First-principles data

When cubic BN (F-43m) containing 2.7×10²¹ cm⁻³ substitutional Se on N sites (3.12% site fraction) (periodic array of neutral dopants, at the undoped r2SCAN lattice, site symmetry -43m) is calculated with r2SCAN (remark: not checked against measurements), the interatomic distance from Se averaged over its first nearest neighbors (1NN) is 1.848 Å, the Se displacement from the substitutional site is 0.00 Å and the mean undoped-host bond length at the substitution site is 1.563 Å.